crystal	space group	method	stiffness coefficient c11 [GPa]	stiffness coefficient c12 [GPa]	stiffness coefficient c13 [GPa]	stiffness coefficient c33 [GPa]	stiffness coefficient c44 [GPa]	stiffness coefficient c14 [GPa]
rhombohedral Ba₄PtO₆	R3̄c	DFT (r2SCAN)	133	61.2	54.2	174	36.4	2.5